Simulation summary

monoclinic InVO4 (C2/m), Ge substituting for In (site 2 of 2), 1 in 4 by r2SCAN → calculated largest gap near E_F 1.708 eV, calculated E_LUMO − E_HOMO 0.311 eV
HfSe3 (P21/m), Lu substituting for Hf, 1 in 8 by r2SCAN+D3(BJ) → calculated largest gap near E_F 0.500 eV, calculated E_LUMO − E_HOMO 0.000 eV; vs experiment: undoped HfSe3 (ZrSe3 type, P21/m): optical gap 1.02 eV (diffuse reflectance spectroscopy)
AsGaIn2P2 (I-4m2), neutral Li interstitial (Li_{i}), calculated in a cell of 30 atoms by WC → calculated largest gap near E_F 0.338 eV, calculated E_LUMO − E_HOMO 0.000 eV
orthorhombic MgSiN2 (Pna21), Zn substituting for Si, 1 in 8 by HISS → calculated largest gap near E_F 3.870 eV, calculated E_LUMO − E_HOMO 1.573 eV, net magnetic moment of the simulation cell (spin only) 2 μB, largest atomic spin magnetic moment 0.515 μB; vs experiment: undoped MgSiN2 (Pna21): band gap 5.6 eV (X-ray emission and absorption)
PSi, As dopant on a Si site (As_{Si}) in a sheet, 1 out of 32 by HSE06 → calculated largest gap near E_F 1.807 eV, calculated E_LUMO − E_HOMO 0.000 eV
Cu2LaLuO2Se2 (P4mm) by PBEsol → calculated largest gap near E_F 1.060 eV, calculated E_LUMO − E_HOMO 1.060 eV
Al5GeIn2Sb6 (P1), dopants close together by PBEsol (remark: doubtful) → calculated largest gap near E_F 0.544 eV
Al4AsPSb2 (P3m1), Ga dopant on an Al site (Ga_{Al}) (next to 1 As and 3 Sb), 1 out of 36 by r2SCAN+D3(BJ)-ATM → calculated largest gap near E_F 0.762 eV, calculated E_LUMO − E_HOMO 0.762 eV